Computed values

[DFT-r2SCAN] La3FeAl3Si2 in P-62m, No. 189, (10-10) surface, 18.3 Å film: E_vac − EF = 2.8 eV
[DFT (LDA)] ScHf2Ir9 in P4/mmm, No. 123, neutral Ir vacancy (site 1 of 4), 24-atom cell, from the pure elements (remark: doubtful: it includes the strain energy of another functional's geometry): defect formation energy = 3.2 eV
[optB86b-vdW] BaRh3Ge2 in P6/mmm, No. 191, Sr on the Ba site, 1 in 6: density of states N(E) averaged over approximately EF ± 0.4 eV = 0.365 states/eV per atom
[HSE12] MgTe in Fm-3m: polycrystalline longitudinal sound velocity = 4.468 km s⁻¹, aggregate shear-wave velocity VS = 2.651 km s⁻¹, Debye temperature from elastic wave velocities = 295.0 K
[rMS-RPBEl] MgHf2Ni2 in P4/mbm, No. 127, (1 0 0) surface, 14.4 Å film (remark: doubtful: it includes the strain energy of another functional's geometry): specific surface energy = 2.0 J/m^2
[r2SCAN+SOC] CaZr3N4 in P6_3/mmc, No. 194, Ti on the Zr site (site 2 of 2), 1 in 18 (remark: doubtful: it includes the strain energy of another functional's geometry): energy of substitution = 0.6 eV
[DFT-PBEsol] MgZr2Sn in I4/mmm, No. 139, (1 0 0) surface, 4.3 Å film: E_vac − EF = 3.7 eV
[MACE-MPA-0 (machine-learned potential)] T′-phase La2CuO4, Nb on the La site, 1 in 10: energy of substitution = 1.2 eV